Hf2ZrS2Se4 [C2/m], two-dimensional crystal, 2-layer slab | rVV10 | cleavage energy: 0.4 J/m2
HfSn3S5Se3 [Pm], two-dimensional crystal, 2-layer slab | rVV10 | cleavage energy: 0.4 J/m2
VNICl3 [P-1], sheet, 1 layer | r2SCAN+D3(BJ) | cleavage energy: 0.2 J/m2
In8TeS2Se5 [Pm], sheet, 2 layers | r2SCAN+D4 | cleavage energy: 0.2 J/m2
NbS2Br2 [C2/m], sheet, 3 layers | HSE06+D3 | cleavage energy: 0.2 J/m2
Ti2TeSe6 [C2/m], two-dimensional crystal, 2-layer slab | r2SCAN+D3(BJ) | cleavage energy: 0.4 J/m2
TiCl2 [Fmm2], two-dimensional crystal, 2-layer slab | rev-vdW-DF2 | cleavage energy: 0.3 J/m2
Te2Se [R3m], two-dimensional crystal, 2-layer slab | vdW-DF-C09 | cleavage energy: 0.5 J/m2
WMoS3Se [Cm], two-dimensional crystal, 5-layer slab | MACE-MPA-0+D3(BJ) (machine-learned potential) | cleavage energy: 0.5 J/m2
ThNI [P4/nmm], sheet, 2 layers | SevenNet-0+D3(BJ) (machine-learned potential) | cleavage energy: 0.3 J/m2
Ge2SSe [Pmc21], two-dimensional crystal, 3-layer slab | rev-vdW-DF2 | cleavage energy: 0.5 J/m2
TaWReS6 [Cm], two-dimensional crystal, 2-layer slab | rVV10 | cleavage energy: 0.5 J/m2
CuBr2 [C2/m], two-dimensional crystal, 3-layer slab | rev-vdW-DF2 | cleavage energy: 0.3 J/m2
SbAt3 [R-3], two-dimensional crystal, 3-layer slab | optB88-vdW | cleavage energy: 0.3 J/m2
InClBr2 [C2], two-dimensional crystal, 2-layer slab | HSE06+D3 | cleavage energy: 0.1 J/m2
VPtS2Se2 [C2/m], two-dimensional crystal, 1-layer-thick film | r2SCAN+D3(BJ) | cleavage energy: 0.5 J/m2
PH4I [P4/nmm], two-dimensional crystal, 1-layer-thick film | rVV10 | cleavage energy: 0.5 J/m2
HgPF6Br [P1], two-dimensional crystal, 1-layer-thick film | HSE06+D3 | cleavage energy: 0.3 J/m2
WMoSSe3 [P21/m], two-dimensional crystal, 1-layer-thick film | HSE06+D3 | cleavage energy: 0.4 J/m2
NbSe2IBr [P-1], two-dimensional crystal, 1-layer-thick film | r2SCAN+D3(BJ) | cleavage energy: 0.3 J/m2
InS [R-3m], two-dimensional crystal, 2-layer slab | r2SCAN+D3(BJ)-ATM+SOC | cleavage energy: 0.2 J/m2
BiSBr [P21/m], two-dimensional crystal, 1-layer-thick film | PET-OMat-S+D3(BJ) (machine-learned potential) | cleavage energy: 0.2 J/m2
Hf2TiSe2Te4 [C2/m], two-dimensional crystal, 1-layer-thick film | rVV10 | cleavage energy: 0.4 J/m2
ScOCl [Pmmn], two-dimensional crystal, 3-layer slab | r2SCAN+D3(BJ) | cleavage energy: 0.2 J/m2
ZrTeS4 [P2/m], two-dimensional crystal, 2-layer slab | LDA | cleavage energy: 0.3 J/m2
AgCrP2S6 [P2/c], sheet, 1 layer | r2SCAN+rVV10 (remark: not the ground state) | cleavage energy: 0.3 J/m2
TeSe2 [C2], sheet, 1 layer | rVV10 | cleavage energy: 0.5 J/m2
IrSF [P3m1], two-dimensional crystal, 4-layer slab | SevenNet-l3i5+D3(BJ) (machine-learned potential) | cleavage energy: 0.5 J/m2
BaBi2O4 [R-3m], two-dimensional crystal, 3-layer slab | SevenNet-0+D3(BJ) (machine-learned potential) | cleavage energy: 0.4 J/m2
tetragonal BiOBr, two-dimensional crystal, 2-layer slab | HSE06+D3 | cleavage energy: 0.2 J/m2
Zr3SSe5 [P31m], sheet, 2 layers | PET-MAD-S 1.6+D3(BJ) (machine-learned potential) | cleavage energy: 0.3 J/m2
YInSe3 [R3m], two-dimensional crystal, 2-layer slab | r2SCAN+D3(BJ) | cleavage energy: 0.5 J/m2